hydroxylated α-cristobalite SiO$_{2}$(101) with 4.9 single silanols per nm², etch step (*O)3SiF + HF(g) + HF(g) → (*O)2SiF2 + *OH + HF(g) (HF breaking the Si-O back bond, with a second HF as the proton's relay), 1.63 nm^2 surface supercell / HSE06-D3(BJ)//r2SCAN+rVV10 (remark: not checked against measurements; a better way to the gas may need less) / ΔE$_{des}$ of the gaseous product: 0.35 eV